Computed values

crystal, space group, theory, result
K2VSe3, Cmc21, GGA-PBE, formation energy per atom -1.00 eV atom⁻¹
CsInF3, Fm-3m, "r²SCAN, on the structure from r²SCAN", optical relative permittivity at the r²SCAN level 2.77
CaThMo2O6, Pmn21, r²SCAN, calculated band-gap energy 1.53 eV
Li3GaP2, Cmce, r²SCANh, net magnetization 0.00 μB/atom